{"formula": "Ga8SeS7", "sg": "Cm", "xc": "BLYP+D3(BJ)", "remark": "doubtful: it includes the strain energy of another functional's geometry", "energy of mixing from GaSe and GaS in the P-6m2 structure [meV/atom]": 4.648}